Simulation summary

compound & system & functional & remark & equilibrium trap charge state with E$_{F}$ at E$_{v}$ of a-InGaZnO$_{4}$ [e] & defect charge state with the Fermi level at the conduction band edge of amorphous InGaZnO$_{4}$ [e] \\
\hline
an O vacancy near the interface of amorphous SiO2 on amorphous InGaZnO4 & 5.3 Å into the amorphous InGaZnO4 from interface 2, at a site bonded to 2 In + 2 Zn & TASK & one site in one model; shallow levels aren't counted; a lower structure may be missing & 2 & 0.00 \\